r2SCAN with spin–orbit coupling gives p-type carriers in As2S5 (arsenic pentasulfide) in Fdd2 a thermoelectric power (TEP) at 600 K with doping of 1e+18 per cubic centimetre of 714 uV/K, a thermoelectric power (TEP) at 600 K with doping of 1e+19 per cubic centimetre of 516 uV/K, a thermoelectric power (TEP) at 600 K with doping of 1e+20 per cubic centimetre of 319 uV/K and a thermoelectric power (TEP) at 600 K with doping of 1e+21 per cubic centimetre of 136 uV/K.
r2SCAN with spin–orbit coupling predicts that electrons in CuAlSnSe4 in I-4 (remark: The undoped crystal's own electrons and holes change the coefficient by 10 μV/K or more up to 10¹⁸ per cm³ at 900 K, and the second set's often at heavier doping and lower temperature too. Those values hang on the gap, and on giving electrons and holes the same relaxation time. r2SCAN usually makes a gap too narrow. HSE06 gives these bands a gap of 1.52 eV) has a thermoelectric power (TEP) at 600 K with doping of 1e+18 per cubic centimetre of -434 uV/K, a thermoelectric power (TEP) at 600 K with doping of 1e+19 per cubic centimetre of -257 uV/K, a thermoelectric power (TEP) at 600 K with doping of 1e+20 per cubic centimetre of -157 uV/K and a thermoelectric power (TEP) at 600 K with doping of 1e+21 per cubic centimetre of -75 uV/K.
HSE06 with spin–orbit coupling predicts that holes in AgSbO3 in Fd-3m (remark: The holes are so heavy that they may hop rather than move in bands, which the calculation assumes) has a thermoelectric power (TEP) at 600 K with doping of 1e+18 per cubic centimetre of 876 uV/K, a thermoelectric power (TEP) at 600 K with doping of 1e+19 per cubic centimetre of 678 uV/K, a thermoelectric power (TEP) at 600 K with doping of 1e+20 per cubic centimetre of 480 uV/K and a thermoelectric power (TEP) at 600 K with doping of 1e+21 per cubic centimetre of 284 uV/K.
HSE06 with spin–orbit coupling predicts that p-type carriers in ordered Sr0.5Ca0.5O2 in C2/m has a thermoelectric power (TEP) at 600 K with doping of 1e+18 per cubic centimetre of 795 uV/K, a thermoelectric power (TEP) at 600 K with doping of 1e+19 per cubic centimetre of 597 uV/K, a thermoelectric power (TEP) at 600 K with doping of 1e+20 per cubic centimetre of 399 uV/K and a thermoelectric power (TEP) at 600 K with doping of 1e+21 per cubic centimetre of 206 uV/K.
HSE06 with spin–orbit coupling predicts that p-type carriers in Ru-Ga compound RuGa2 in Fddd has a thermoelectric power (TEP) at 600 K with doping of 1e+18 per cubic centimetre of 376 uV/K, a thermoelectric power (TEP) at 600 K with doping of 1e+19 per cubic centimetre of 202 uV/K and a thermoelectric power (TEP) at 600 K with doping of 1e+20 per cubic centimetre of 96 uV/K.
HSE06 with spin–orbit coupling gives holes in α-LiAlO2 in R-3m a thermoelectric power (TEP) at 600 K with doping of 1e+18 per cubic centimetre of 803 uV/K, a thermoelectric power (TEP) at 600 K with doping of 1e+19 per cubic centimetre of 605 uV/K, a thermoelectric power (TEP) at 600 K with doping of 1e+20 per cubic centimetre of 407 uV/K and a thermoelectric power (TEP) at 600 K with doping of 1e+21 per cubic centimetre of 216 uV/K.
HSE06 with spin–orbit coupling gives p-type carriers in BN (boron nitride) in Fmm2 a thermoelectric power (TEP) at 600 K with doping of 1e+18 per cubic centimetre of 649 uV/K, a thermoelectric power (TEP) at 600 K with doping of 1e+19 per cubic centimetre of 451 uV/K, a thermoelectric power (TEP) at 600 K with doping of 1e+20 per cubic centimetre of 258 uV/K and a thermoelectric power (TEP) at 600 K with doping of 1e+21 per cubic centimetre of 105 uV/K.
r2SCAN with spin–orbit coupling gives p-type carriers in Td-tungsten ditelluride (remark: The undoped crystal's own electrons and holes change the coefficient by 10 μV/K or more up to 10²⁰ per cm³ at 300 K, up to 10²¹ at 600 K and up to 10²¹ at 900 K, and the second set's often at heavier doping and lower temperature too. Those values, of which some even have their sign reversed, hang on the overlap, and on giving electrons and holes the same relaxation time. r2SCAN can close a real gap. HSE06 gives these bands no gap) a thermoelectric power (TEP) at 600 K with doping of 1e+18 per cubic centimetre of -33 uV/K, a thermoelectric power (TEP) at 600 K with doping of 1e+19 per cubic centimetre of -30 uV/K, a thermoelectric power (TEP) at 600 K with doping of 1e+20 per cubic centimetre of -6 uV/K and a thermoelectric power (TEP) at 600 K with doping of 1e+21 per cubic centimetre of 101 uV/K.
r2SCAN with spin–orbit coupling predicts that p-type carriers in laitakarite (Bi4Se3) (remark: The undoped crystal's own electrons and holes change the coefficient by 10 μV/K or more up to 10²⁰ per cm³ at 300 K, up to 10²⁰ at 600 K and up to 10²¹ at 900 K, and the second set's often at heavier doping and lower temperature too. Those values, of which some even have their sign reversed, hang on the overlap, and on giving electrons and holes the same relaxation time. r2SCAN can close a real gap. HSE06 gives these bands no gap) has a thermoelectric power (TEP) at 600 K with doping of 1e+18 per cubic centimetre of -75 uV/K, a thermoelectric power (TEP) at 600 K with doping of 1e+19 per cubic centimetre of -74 uV/K, a thermoelectric power (TEP) at 600 K with doping of 1e+20 per cubic centimetre of -53 uV/K and a thermoelectric power (TEP) at 600 K with doping of 1e+21 per cubic centimetre of 33 uV/K.
HSE06 with spin–orbit coupling predicts that holes in Sr2(CN2)F2 in P-3m1 (remark: The holes are so heavy that they may hop rather than move in bands, which the calculation assumes) has a thermoelectric power (TEP) at 600 K with doping of 1e+18 per cubic centimetre of 895 uV/K, a thermoelectric power (TEP) at 600 K with doping of 1e+19 per cubic centimetre of 697 uV/K, a thermoelectric power (TEP) at 600 K with doping of 1e+20 per cubic centimetre of 498 uV/K and a thermoelectric power (TEP) at 600 K with doping of 1e+21 per cubic centimetre of 299 uV/K.
r2SCAN with spin–orbit coupling predicts that electrons in WMoS4 in P-3m1 (remark: The undoped crystal's own electrons and holes change the coefficient by 10 μV/K or more up to 10¹⁸ per cm³ at 900 K, and the second set's often at heavier doping and lower temperature too. Those values hang on the gap, and on giving electrons and holes the same relaxation time. r2SCAN usually makes a gap too narrow. HSE06 gives these bands a gap of 1.33 eV) has a thermoelectric power (TEP) at 600 K with doping of 1e+18 per cubic centimetre of -689 uV/K, a thermoelectric power (TEP) at 600 K with doping of 1e+19 per cubic centimetre of -491 uV/K, a thermoelectric power (TEP) at 600 K with doping of 1e+20 per cubic centimetre of -296 uV/K and a thermoelectric power (TEP) at 600 K with doping of 1e+21 per cubic centimetre of -117 uV/K.
HSE06 with spin–orbit coupling predicts that p-type carriers in Au7P10I in P-31m has a thermoelectric power (TEP) at 600 K with doping of 1e+18 per cubic centimetre of 666 uV/K, a thermoelectric power (TEP) at 600 K with doping of 1e+19 per cubic centimetre of 471 uV/K, a thermoelectric power (TEP) at 600 K with doping of 1e+20 per cubic centimetre of 274 uV/K and a thermoelectric power (TEP) at 600 K with doping of 1e+21 per cubic centimetre of 80 uV/K.
r2SCAN with spin–orbit coupling gives p-type carriers in Cu2BaSiS4 in I222 a thermoelectric power (TEP) at 600 K with doping of 1e+18 per cubic centimetre of 531 uV/K, a thermoelectric power (TEP) at 600 K with doping of 1e+19 per cubic centimetre of 335 uV/K, a thermoelectric power (TEP) at 600 K with doping of 1e+20 per cubic centimetre of 154 uV/K and a thermoelectric power (TEP) at 600 K with doping of 1e+21 per cubic centimetre of 43 uV/K.
r2SCAN with spin–orbit coupling predicts that p-type carriers in La2Si2O7 (lanthanum disilicate) in P21/c has a thermoelectric power (TEP) at 600 K with doping of 1e+18 per cubic centimetre of 783 uV/K, a thermoelectric power (TEP) at 600 K with doping of 1e+19 per cubic centimetre of 584 uV/K, a thermoelectric power (TEP) at 600 K with doping of 1e+20 per cubic centimetre of 388 uV/K and a thermoelectric power (TEP) at 600 K with doping of 1e+21 per cubic centimetre of 206 uV/K.
r2SCAN with spin–orbit coupling gives holes in SrZnAsF in P4/nmm (remark: The undoped crystal's own electrons and holes change the coefficient by 10 μV/K or more up to 10¹⁸ per cm³ at 900 K, and the second set's often at heavier doping and lower temperature too. Those values hang on the gap, and on giving electrons and holes the same relaxation time. r2SCAN usually makes a gap too narrow. HSE06 gives these bands a gap of 1.42 eV) a thermoelectric power (TEP) at 600 K with doping of 1e+18 per cubic centimetre of 646 uV/K, a thermoelectric power (TEP) at 600 K with doping of 1e+19 per cubic centimetre of 449 uV/K, a thermoelectric power (TEP) at 600 K with doping of 1e+20 per cubic centimetre of 260 uV/K and a thermoelectric power (TEP) at 600 K with doping of 1e+21 per cubic centimetre of 95 uV/K.
HSE06 with spin–orbit coupling gives n-type carriers in cadmium beryllium oxide Cd3BeO4 in Pmn21 a thermoelectric power (TEP) at 600 K with doping of 1e+18 per cubic centimetre of -409 uV/K, a thermoelectric power (TEP) at 600 K with doping of 1e+19 per cubic centimetre of -218 uV/K and a thermoelectric power (TEP) at 600 K with doping of 1e+20 per cubic centimetre of -75 uV/K.
r2SCAN with spin–orbit coupling gives p-type carriers in strontium beryllium oxide SrBe3O4 in P-62c a thermoelectric power (TEP) at 600 K with doping of 1e+18 per cubic centimetre of 764 uV/K, a thermoelectric power (TEP) at 600 K with doping of 1e+19 per cubic centimetre of 565 uV/K, a thermoelectric power (TEP) at 600 K with doping of 1e+20 per cubic centimetre of 370 uV/K and a thermoelectric power (TEP) at 600 K with doping of 1e+21 per cubic centimetre of 189 uV/K.
r2SCAN with spin–orbit coupling predicts that electrons in NaSbP2S6 in P21 has a thermoelectric power (TEP) at 600 K with doping of 1e+18 per cubic centimetre of -690 uV/K, a thermoelectric power (TEP) at 600 K with doping of 1e+19 per cubic centimetre of -492 uV/K, a thermoelectric power (TEP) at 600 K with doping of 1e+20 per cubic centimetre of -295 uV/K and a thermoelectric power (TEP) at 600 K with doping of 1e+21 per cubic centimetre of -106 uV/K.
r2SCAN with spin–orbit coupling predicts that n-type carriers in thulium rhodium carbide TmRh3C in Pm-3m (remark: The undoped crystal's own electrons and holes change the coefficient by 10 μV/K or more up to 10²¹ per cm³ at 300 K, up to 10²¹ at 600 K and up to 10²¹ at 900 K, and the second set's often at heavier doping and lower temperature too. Those values, of which some even have their sign reversed, hang on the overlap, and on giving electrons and holes the same relaxation time. r2SCAN can close a real gap. In the DFT code and without spin-orbit coupling, HSE06 gives these bands no gap) has a thermoelectric power (TEP) at 600 K with doping of 1e+18 per cubic centimetre of -8 uV/K, a thermoelectric power (TEP) at 600 K with doping of 1e+19 per cubic centimetre of -9 uV/K, a thermoelectric power (TEP) at 600 K with doping of 1e+20 per cubic centimetre of -12 uV/K and a thermoelectric power (TEP) at 600 K with doping of 1e+21 per cubic centimetre of -27 uV/K.
HSE06 with spin–orbit coupling gives p-type carriers in Ga3O7P in R3m a thermoelectric power (TEP) at 600 K with doping of 1e+18 per cubic centimetre of 825 uV/K, a thermoelectric power (TEP) at 600 K with doping of 1e+19 per cubic centimetre of 626 uV/K, a thermoelectric power (TEP) at 600 K with doping of 1e+20 per cubic centimetre of 428 uV/K and a thermoelectric power (TEP) at 600 K with doping of 1e+21 per cubic centimetre of 233 uV/K.
HSE06 with spin–orbit coupling gives n-type carriers in thallium zirconium fluoride TlZrF5 in P21/c a thermoelectric power (TEP) at 600 K with doping of 1e+18 per cubic centimetre of -683 uV/K, a thermoelectric power (TEP) at 600 K with doping of 1e+19 per cubic centimetre of -485 uV/K, a thermoelectric power (TEP) at 600 K with doping of 1e+20 per cubic centimetre of -290 uV/K and a thermoelectric power (TEP) at 600 K with doping of 1e+21 per cubic centimetre of -116 uV/K.
HSE06 with spin–orbit coupling predicts that holes in MgHg3Te4 in P-43m has a thermoelectric power (TEP) at 600 K with doping of 1e+18 per cubic centimetre of 506 uV/K, a thermoelectric power (TEP) at 600 K with doping of 1e+19 per cubic centimetre of 353 uV/K, a thermoelectric power (TEP) at 600 K with doping of 1e+20 per cubic centimetre of 170 uV/K and a thermoelectric power (TEP) at 600 K with doping of 1e+21 per cubic centimetre of 59 uV/K.
HSE06 with spin–orbit coupling gives n-type carriers in BeSiSb2 in I-42d a thermoelectric power (TEP) at 600 K with doping of 1e+18 per cubic centimetre of -524 uV/K, a thermoelectric power (TEP) at 600 K with doping of 1e+19 per cubic centimetre of -331 uV/K, a thermoelectric power (TEP) at 600 K with doping of 1e+20 per cubic centimetre of -161 uV/K and a thermoelectric power (TEP) at 600 K with doping of 1e+21 per cubic centimetre of -68 uV/K.
HSE06 with spin–orbit coupling predicts that n-type carriers in tantalum iron phosphide TaFeP in Pnma has a thermoelectric power (TEP) at 600 K with doping of 1e+18 per cubic centimetre of -7 uV/K, a thermoelectric power (TEP) at 600 K with doping of 1e+19 per cubic centimetre of -7 uV/K, a thermoelectric power (TEP) at 600 K with doping of 1e+20 per cubic centimetre of -7 uV/K and a thermoelectric power (TEP) at 600 K with doping of 1e+21 per cubic centimetre of -8 uV/K.